Simulation summary

With r2SCAN+rVV10, we obtain for cubic ReSeS in No. 216 an electron effective mass of 0.46 m_e.
Calculations on Zr6PbBi in Pm-3 with DFT-r2SCAN yield a formation energy of -0.25 eV/atom.
With r2SCAN+rVV10, we obtain for rhombohedral CaGa2As2 in No. 166 a formation energy of -0.77 eV/atom.
Calculations on LiNbO3-type ZnGeO3 in No. 161 with DFT-r2SCAN yield a density of 6.52 g/cm³, an energy above competing phases of 81 meV/atom and a cohesive energy of 4.47 eV/atom.
Calculations on cubic Ac2ZnGeO6 in No. 225 with r2SCAN, averaged at 300 K yield a mean hole mass of 1.17 mₑ.
Calculations on ZrTi2S6 in P21/m with r2SCAN+rVV10 yield a magnetic moment of 0.00 μB/atom.
Calculations on hexagonal SrRh6As4 in No. 187 with DFT-r2SCAN yield a formation energy of -0.68 eV/atom.
With r2SCAN+rVV10, we obtain for rhombohedral Ge3Ir2Te3 in No. 148 a volume of 22.6 Å³/atom.
Calculations on trigonal ZrRh2P2 in No. 164 with PBEsol, at 300 K with vibrations yield a volume at 300 K with vibrations by PBEsol of 15.57 Å³ per atom.
Calculations on tetragonal MgNi2Si2 in No. 139 with DFT-r2SCAN yield a volume of 13.8 Å³/atom.
Calculations on Hg2NbCl7 in Cc with DFT-HSE06 yield a calculated least direct gap of 2.70 eV.
With DFT-r2SCAN, we obtain for triclinic Ba3Sr2Ge3 in No. 1 a spin polarisation of the current, negative for the minority spin of 0.0 %, a lowest plasma frequency of any direction of 0.60 eV, a highest plasma frequency of any direction of 1.83 eV, a resistivity times mean free path of 69.3 10⁻¹⁶ Ω m², a resistivity times mean free path, along the best axis of 47.6 10⁻¹⁶ Ω m² and a resistivity times mean free path, along the worst axis of 310.2 10⁻¹⁶ Ω m².